ωB97X-D3(BJ) run on intermediate of the gas-phase silylation Ir(cod)Cp + SiH4 → Ir(SiH3)(cod) + CpH, singlet, whose only reacting bonds are the old Ir-C and the new Ir-Si; cod: 1,5-cyclooctadiene finished: length of the Ir–C bond that is cleaved in the reaction = 2.18 Å, Ir-C MBO (bond broken on reaction) = 1.11, length of the H–Si bond that is cleaved in the reaction = 2.38 Å, H-Si MBO (bond broken on reaction) = 0.12, r(Ir–Si) for the bond made in the reaction = 2.32 Å, Ir–Si Mayer BO (bond made in the reaction) = 1.03